Calculated properties

silicon dioxide in No. 92, α-cristobalite type, uniaxial-stress tension in the [100] direction, remaining stresses relaxed
functional: DFT (r2SCAN)
volume change (at 32.5% tensile strain): 13.0 %
volume change (at 35% tensile strain): 13.3 %
volume change (at 36.7% tensile strain): 13.6 %
volume change (at 37.1% tensile strain): 14.0 %
volume change (at 37.5% tensile strain): 14.0 %
volume change (at 38.1% tensile strain): 14.4 %

Au in Fm-3m, in shear on (111) along [1-10], other stresses relaxed
functional: DFT (r2SCAN)
volume change (at 1.4% shear strain): 0.0 %
volume change (at 3.5% shear strain): 0.0 %
volume change (at 5.2% shear strain): 0.1 %
volume change (at 6.1% shear strain): 0.1 %
volume change (at 7% shear strain): 0.1 %
volume change (at 8.3% shear strain): 0.2 %

tantalum trialuminide in No. 139, TiAl3-type (D022) structure, pulled in tension along [001] under a constant hydrostatic pressure of 8 GPa, other stresses allowed to relax, with stress and strain zeroed at the pressurized state
functional: DFT (r2SCAN)
volume change (at 1% tensile strain): 0.7 %
volume change (at 2.5% tensile strain): 1.7 %
volume change (at 5% tensile strain): 3.5 %
volume change (at 7.5% tensile strain): 5.3 %
volume change (at 10% tensile strain): 7.2 %
volume change (at 12.5% tensile strain): 9.2 %

Ge in Fd-3m, ordered alloy with Se on 1 of 16 Ge sites, neutral Ge15Se cell of symmetry F-43m, in tension along [111], other stresses relaxed
functional: DFT (r2SCAN)
volume change (at 15% tensile strain): 9.7 %
volume change (at 16.2% tensile strain): 10.7 %
volume change (at 17.5% tensile strain): 11.7 %
volume change (at 20% tensile strain): 13.8 %
volume change (at 22.5% tensile strain): 16.1 %